| Formula | Space group | System | Method | Result |
|---|---|---|---|---|
| orthorhombic Nb4CN3 | Imm2, #44 | - | DFT-PBEsol | longest distance from C to its first shell of neighbours 2.220 Å |
| TiMoCN | Cm | -1.2% biaxial strain in the (001) plane | DFT-PBEsol | longest distance from C to its first shell of neighbours 2.138 Å; strain normal to the (001) plane 0.648 % |
| monoclinic Sn2Si2Ge3C | Cm, #8 | (100)-plane biaxial strain: +1.5% | DFT-PBE | longest distance from C to its first shell of neighbours 2.312 Å; strain normal to the (100) plane -0.604 % |
| monoclinic Ni2TeCS2 | P2_1, #4 | (001)-plane biaxial strain: -1% | DFT-PBE | longest distance from C to its first shell of neighbours 2.079 Å; strain normal to the (001) plane 1.045 % |
| orthorhombic NbMnC | Pnc2, #30 | ε_[001] = +1.2%, uniaxial | DFT-PBEsol | longest distance from C to its first shell of neighbours 2.126 Å; mean transverse strain -0.271 % |
| SnSi5C6 | Cm | -3% biaxial strain in the (001) plane | DFT-PBE | longest distance from C to its first shell of neighbours 2.115 Å; strain normal to the (001) plane 0.769 % |
| monoclinic Nb6C5 | - | ε_[100] = +1.2%, uniaxial | DFT-PBE | longest distance from C to its first shell of neighbours 2.290 Å; mean transverse strain -0.270 % |
| orthorhombic Ge2CSe6 | C222, #21 | - | DFT-PBE | longest distance from C to its first shell of neighbours 2.019 Å |
| monoclinic SnSi5C2Ge4 | Cm, #8 | ε_[100] = +0.8%, uniaxial | DFT-PBE | longest distance from C to its first shell of neighbours 2.262 Å; mean transverse strain -0.209 % |
| monoclinic Ti2ZrMoC4 | C2/m, #12 | (001)-plane biaxial strain: +2.25% | DFT-r2SCAN | longest distance from C to its first shell of neighbours 2.308 Å; strain normal to the (001) plane -1.129 % |
| Si5C7 | Amm2 | at 1.5 GPa | r2SCAN+rVV10 | longest distance from C to its first shell of neighbours 1.733 Å; change in volume -4.795 % |
| monoclinic SnSi3C2Ge2 | Pm, #6 | under an applied pressure of 15 GPa | DFT-r2SCAN | longest distance from C to its first shell of neighbours 1.914 Å; change in volume -10.40 % |